DFT results

crystal; system; method; remark; back-bond strength as mean ICOHP before modification, Cu–Cu bonds that stay intact at surface Cu bonding to 3 added H [eV]; final-state average ICOHP of the unbroken back bonds to Cu of surface Cu atoms having 3 added H neighbours [eV]
initially bare Cu(100), after adsorbing 23.7 H per nm²; 1.01 nm² cell; r2SCAN+rVV10; "a rebuilt layer, which a real surface needn't reach; from a provisional projection"; -0.88; -0.65